DFT results

orthorhombic perovskite scandium aluminate
functional: r2SCAN+rVV10
shear modulus μ: 134 GPa
E: 338 GPa
lab value: shear modulus = 140 GPa (perovskite, isotropic aggregate value)

Ru2VIn (Fm-3m)
functional: r²SCAN
shear modulus μ: 101 GPa
E: 265 GPa

Sc2Cd3Si (Pmc21)
functional: r²SCAN
shear modulus μ: 41 GPa
E: 105 GPa

Y3CuO6 (Ia-3)
functional: r²SCAN
shear modulus μ: 55 GPa
E: 146 GPa

NaIn (Fd-3m)
functional: r²SCAN
shear modulus μ: 17 GPa
E: 43 GPa

ilmenite-type TlSbO3 (R-3)
functional: r2SCAN+rVV10
shear modulus μ: 26 GPa
E: 65 GPa

AgAuI4 (C2/c)
functional: r2SCAN+rVV10
shear modulus μ: 8 GPa
E: 21 GPa

Pd4InAs (Pmc21)
functional: r²SCAN
shear modulus μ: 23 GPa
E: 66 GPa

Sc2CuSi (P21/m)
functional: r²SCAN
shear modulus μ: 56 GPa
E: 141 GPa

V4Cr5 (I4/mmm)
functional: GGA-PBEsol
shear modulus μ: 83 GPa
E: 223 GPa

CsCl-type GdCd (Pm-3m)
functional: r²SCAN
shear modulus μ: 25 GPa
E: 66 GPa

Eu2PdGe (Amm2)
functional: r2SCAN+rVV10
shear modulus μ: 19 GPa
E: 51 GPa

Li4Pd3Ga (Immm)
functional: r²SCAN
shear modulus μ: 28 GPa
E: 74 GPa

Cu2CdGeSe3S (Cm)
functional: r2SCAN+rVV10
shear modulus μ: 25 GPa
E: 68 GPa

α-silver metavanadate
functional: r²SCAN
shear modulus μ: 10 GPa
E: 27 GPa

InAl2P3 (Cc)
functional: r²SCAN
shear modulus μ: 45 GPa
E: 115 GPa

Zr2P3S (P4mm)
functional: r²SCAN
shear modulus μ: 76 GPa
E: 192 GPa

SrCeCu2Ge2 (P-3m1)
functional: r²SCAN
shear modulus μ: 44 GPa
E: 109 GPa

ordered Hg0.8Cd0.2Se0.8S0.2 (Imm2)
functional: r²SCAN
shear modulus μ: 14 GPa
E: 39 GPa

Zr2ZnAs (P21/m)
functional: r²SCAN
shear modulus μ: 77 GPa
E: 192 GPa

Sn3SbTe6 (P21/m)
functional: r2SCAN+rVV10
shear modulus μ: 10 GPa
E: 27 GPa

BaCu2Zn3 (P6/mmm)
functional: r2SCAN+rVV10
shear modulus μ: 25 GPa
E: 67 GPa

Y6Sb5Te (C2/m)
functional: r2SCAN+rVV10
shear modulus μ: 42 GPa
E: 105 GPa

BaAg2MnV2O8 (P-3)
functional: r2SCAN+U
shear modulus μ: 30 GPa
E: 81 GPa